- KCO2N3 in P21/c: DFT-r2SCAN phonon free energy Fph(50 K) 105 meV/atom, phonon free energy Fph(100 K) 102 meV/atom, phonon free energy Fph(200 K) 88 meV/atom, phonon free energy Fph(298 K) 68 meV/atom, phonon free energy Fph(600 K) -24 meV/atom, phonon free energy Fph(1000 K) -194 meV/atom
- post-aragonite barium carbonate: DFT-r2SCAN phonon free energy Fph(50 K) 94 meV/atom, phonon free energy Fph(100 K) 91 meV/atom, phonon free energy Fph(200 K) 79 meV/atom, phonon free energy Fph(298 K) 59 meV/atom, phonon free energy Fph(600 K) -32 meV/atom, phonon free energy Fph(1000 K) -203 meV/atom
- orthorhombic Fe4O5 in Cmcm, No. 63: r2SCAN+U phonon free energy Fph(50 K) 60 meV/atom, phonon free energy Fph(100 K) 59 meV/atom, phonon free energy Fph(200 K) 50 meV/atom, phonon free energy Fph(298 K) 34 meV/atom, phonon free energy Fph(600 K) -54 meV/atom, phonon free energy Fph(1000 K) -226 meV/atom
- CuPtRhS4 in Imma: DFT-r2SCAN phonon free energy Fph(50 K) 46 meV/atom, phonon free energy Fph(100 K) 43 meV/atom, phonon free energy Fph(200 K) 31 meV/atom, phonon free energy Fph(298 K) 9 meV/atom, phonon free energy Fph(600 K) -97 meV/atom, phonon free energy Fph(1000 K) -297 meV/atom
- ZnGaAlSe4 in I-4: DFT-r2SCAN phonon free energy Fph(50 K) 32 meV/atom, phonon free energy Fph(100 K) 28 meV/atom, phonon free energy Fph(200 K) 9 meV/atom, phonon free energy Fph(298 K) -21 meV/atom, phonon free energy Fph(600 K) -156 meV/atom, phonon free energy Fph(1000 K) -394 meV/atom
- orthorhombic Ca3MoN4 in Pmn21, No. 31: DFT-r2SCAN phonon free energy Fph(50 K) 67 meV/atom, phonon free energy Fph(100 K) 66 meV/atom, phonon free energy Fph(200 K) 57 meV/atom, phonon free energy Fph(298 K) 41 meV/atom, phonon free energy Fph(600 K) -45 meV/atom, phonon free energy Fph(1000 K) -213 meV/atom
- Zn4TeSe2S in I-42m: DFT-r2SCAN phonon free energy Fph(50 K) 29 meV/atom, phonon free energy Fph(100 K) 24 meV/atom, phonon free energy Fph(200 K) 4 meV/atom, phonon free energy Fph(298 K) -28 meV/atom, phonon free energy Fph(600 K) -169 meV/atom, phonon free energy Fph(1000 K) -414 meV/atom
- tetragonal CoNiSi4 in P4/mmm, No. 123: DFT-r2SCAN phonon free energy Fph(50 K) 56 meV/atom, phonon free energy Fph(100 K) 55 meV/atom, phonon free energy Fph(200 K) 47 meV/atom, phonon free energy Fph(298 K) 31 meV/atom, phonon free energy Fph(600 K) -56 meV/atom, phonon free energy Fph(1000 K) -229 meV/atom
- trigonal CaGeIrO6 in P-31c, No. 163: DFT-r2SCAN phonon free energy Fph(50 K) 72 meV/atom, phonon free energy Fph(100 K) 71 meV/atom, phonon free energy Fph(200 K) 63 meV/atom, phonon free energy Fph(298 K) 48 meV/atom, phonon free energy Fph(600 K) -32 meV/atom, phonon free energy Fph(1000 K) -193 meV/atom
- rhombohedral Sr7CaPd2O12 in R32, No. 155: DFT-r2SCAN phonon free energy Fph(50 K) 53 meV/atom, phonon free energy Fph(100 K) 51 meV/atom, phonon free energy Fph(200 K) 40 meV/atom, phonon free energy Fph(298 K) 21 meV/atom, phonon free energy Fph(600 K) -78 meV/atom, phonon free energy Fph(1000 K) -266 meV/atom
- tetragonal Ag2MgSnS4 in I-4, No. 82: DFT-r2SCAN phonon free energy Fph(50 K) 33 meV/atom, phonon free energy Fph(100 K) 28 meV/atom, phonon free energy Fph(200 K) 6 meV/atom, phonon free energy Fph(298 K) -26 meV/atom, phonon free energy Fph(600 K) -167 meV/atom, phonon free energy Fph(1000 K) -412 meV/atom
- tetragonal NbCuGa2 in P4/mmm, No. 123: DFT-r2SCAN phonon free energy Fph(50 K) 31 meV/atom, phonon free energy Fph(100 K) 27 meV/atom, phonon free energy Fph(200 K) 9 meV/atom, phonon free energy Fph(298 K) -19 meV/atom, phonon free energy Fph(600 K) -151 meV/atom, phonon free energy Fph(1000 K) -385 meV/atom
- FeSi64 in P-43m: DFT-r2SCAN phonon free energy Fph(50 K) 62 meV/atom, phonon free energy Fph(100 K) 60 meV/atom, phonon free energy Fph(200 K) 52 meV/atom, phonon free energy Fph(298 K) 36 meV/atom, phonon free energy Fph(600 K) -49 meV/atom, phonon free energy Fph(1000 K) -219 meV/atom
- trigonal CoGeTeO6 in P-31c, No. 163: r2SCAN+U phonon free energy Fph(50 K) 77 meV/atom, phonon free energy Fph(100 K) 76 meV/atom, phonon free energy Fph(200 K) 69 meV/atom, phonon free energy Fph(298 K) 56 meV/atom, phonon free energy Fph(600 K) -18 meV/atom, phonon free energy Fph(1000 K) -171 meV/atom
- RbGe3TaO9 in P-6c2: DFT-r2SCAN phonon free energy Fph(50 K) 71 meV/atom, phonon free energy Fph(100 K) 69 meV/atom, phonon free energy Fph(200 K) 57 meV/atom, phonon free energy Fph(298 K) 38 meV/atom, phonon free energy Fph(600 K) -55 meV/atom, phonon free energy Fph(1000 K) -233 meV/atom
- tetragonal BiGa2Se4 in P4/nnc, No. 126: r2SCAN+rVV10 phonon free energy Fph(50 K) 26 meV/atom, phonon free energy Fph(100 K) 20 meV/atom, phonon free energy Fph(200 K) -4 meV/atom, phonon free energy Fph(298 K) -39 meV/atom, phonon free energy Fph(600 K) -191 meV/atom, phonon free energy Fph(1000 K) -451 meV/atom
- Cu2F5 in C2/c: DFT-r2SCAN phonon free energy Fph(50 K) 52 meV/atom, phonon free energy Fph(100 K) 51 meV/atom, phonon free energy Fph(200 K) 40 meV/atom, phonon free energy Fph(298 K) 21 meV/atom, phonon free energy Fph(600 K) -77 meV/atom, phonon free energy Fph(1000 K) -263 meV/atom
- monoclinic AgAsSeS in Pm, No. 6: DFT-r2SCAN phonon free energy Fph(50 K) 23 meV/atom, phonon free energy Fph(100 K) 16 meV/atom, phonon free energy Fph(200 K) -12 meV/atom, phonon free energy Fph(298 K) -51 meV/atom, phonon free energy Fph(600 K) -213 meV/atom, phonon free energy Fph(1000 K) -488 meV/atom
- orthorhombic Ba3GeO in Pnma, No. 62: r2SCAN+rVV10 phonon free energy Fph(50 K) 20 meV/atom, phonon free energy Fph(100 K) 13 meV/atom, phonon free energy Fph(200 K) -17 meV/atom, phonon free energy Fph(298 K) -57 meV/atom, phonon free energy Fph(600 K) -226 meV/atom, phonon free energy Fph(1000 K) -509 meV/atom
- Fe(SeO3)F in P21/c: r2SCAN+U phonon free energy Fph(50 K) 66 meV/atom, phonon free energy Fph(100 K) 64 meV/atom, phonon free energy Fph(200 K) 54 meV/atom, phonon free energy Fph(298 K) 37 meV/atom, phonon free energy Fph(600 K) -53 meV/atom, phonon free energy Fph(1000 K) -227 meV/atom
- orthorhombic germanium telluride in Pnma, No. 62: r2SCAN+rVV10 phonon free energy Fph(50 K) 19 meV/atom, phonon free energy Fph(100 K) 12 meV/atom, phonon free energy Fph(200 K) -17 meV/atom, phonon free energy Fph(298 K) -58 meV/atom, phonon free energy Fph(600 K) -227 meV/atom, phonon free energy Fph(1000 K) -511 meV/atom
- rhombohedral chromium tribromide: r2SCAN+U+rVV10 phonon free energy Fph(50 K) 28 meV/atom, phonon free energy Fph(100 K) 23 meV/atom, phonon free energy Fph(200 K) 0.0 meV/atom, phonon free energy Fph(298 K) -33 meV/atom, phonon free energy Fph(600 K) -178 meV/atom, phonon free energy Fph(1000 K) -430 meV/atom
- inverse spinel nickel aluminate in P4122, No. 91: r2SCAN+U phonon free energy Fph(50 K) 85 meV/atom, phonon free energy Fph(100 K) 84 meV/atom, phonon free energy Fph(200 K) 80 meV/atom, phonon free energy Fph(298 K) 70 meV/atom, phonon free energy Fph(600 K) 8 meV/atom, phonon free energy Fph(1000 K) -128 meV/atom
- orthorhombic Ba2HgS3 in Pnma, No. 62: r2SCAN+rVV10 phonon free energy Fph(50 K) 25 meV/atom, phonon free energy Fph(100 K) 19 meV/atom, phonon free energy Fph(200 K) -6 meV/atom, phonon free energy Fph(298 K) -42 meV/atom, phonon free energy Fph(600 K) -196 meV/atom, phonon free energy Fph(1000 K) -460 meV/atom